Computed values

| formula | space group | method | result |
|---|---|---|---|
| CoRuAl2 | Fm-3m | DFT (r2SCAN) | spin polarization of the current (negative for minority spin) 0.00 %; lowest intraband plasma frequency over all polarization directions 5.21 eV; plasma frequency maximized over polarization directions 5.21 eV; bulk resistivity times mean free path, ρ0λ 12.9 10⁻¹⁶ Ω m²; resistivity–mean free path product along the most favorable axis 12.9 10⁻¹⁶ Ω m²; resistivity × electron MFP, worst axis 12.9 10⁻¹⁶ Ω m² |
| Co4IrPd4 | Cmcm | DFT (r2SCAN) | average volume per atom 13.3 A^3/atom |